First-principles data

According to RPBE, H at the Σ27 (115)[1-10] symmetric tilt grain boundary in fcc Cu (1.0 solute atoms per nm²) (remark: the same calculation in r2SCAN missed its lab check; may depend on the cell's size) has a lowest segregation energy E_seg,min with respect to the most stable solute site in bulk Cu (negative if bound) of -0.10 eV.